Calculated properties

When a thin film exposing the (100) face of TaAl$_3$ (tantalum trialuminide) (approx. thickness 8 Å, Pd instead of the outermost Al) is calculated with PBE, the mean density of states in a window of roughly ±0.2 eV centred on E$_F$ is 0.845 states/eV per atom.
We ran PBE on the Mo$_6$C$_5$(110) surface (No. 12) (8.9 Å thick film) and found that its mean density of states in a window of roughly ±0.2 eV centred on E$_F$ is 0.478 states/eV per atom.
When the RhCo(11$\bar{2}$0) surface (No. 166) (3.9 Å thick film) is calculated with PBE, the mean density of states in a window of roughly ±0.2 eV centred on E$_F$ is 1.704 states/eV per atom, the near-E$_F$ spin polarization is -26.34 % and the maximum local spin moment is 2.003 μB.
When the B20 chromium monosilicide(001) surface (11.4 Å thick film) is calculated with r²SCAN (remark: doubtful), the mean density of states in a window of roughly ±0.2 eV centred on E$_F$ is 0.946 states/eV per atom.
When the rock-salt cadmium oxide(110) surface (11.8 Å thick film) is calculated with PBEsol (remark: doubtful), the mean density of states in a window of roughly ±0.2 eV centred on E$_F$ is 0.134 states/eV per atom.
When dhcp aluminum is calculated with PBEsol, the mean density of states in a window of roughly ±0.2 eV centred on E$_F$ is 0.411 states/eV per atom and the average v$_F$ is 13.02 10⁵ m/s.
When a thin film exposing the (0001) face of NbSi$_2$ (niobium disilicide) (approximately 9 Å thick) is calculated with LDA, the mean density of states in a window of roughly ±0.2 eV centred on E$_F$ is 0.772 states/eV per atom.
We ran PBEsol on TiWAl$_4$ (No. 38) and found that its mean density of states in a window of roughly ±0.2 eV centred on E$_F$ is 0.604 states/eV per atom.
We ran PBE on the WTiO$_4$(100) surface (No. 65) (13.3 Å thick film) and found that its mean density of states in a window of roughly ±0.2 eV centred on E$_F$ is 0.497 states/eV per atom.
When the oP10-iron tetraboride(010) surface (7.9 Å thick film) is calculated with r²SCAN+rVV10 (remark: doubtful), the mean density of states in a window of roughly ±0.2 eV centred on E$_F$ is 0.335 states/eV per atom.
When the D019 Ti$_3$Sn(0001) surface (7.0 Å thick film) is calculated with RPBE, the mean density of states in a window of roughly ±0.2 eV centred on E$_F$ is 1.946 states/eV per atom.
When the In$_2$AuSb$_3$(010) surface (No. 44) (20.9 Å thick film) is calculated with PBE, the mean density of states in a window of roughly ±0.2 eV centred on E$_F$ is 0.517 states/eV per atom.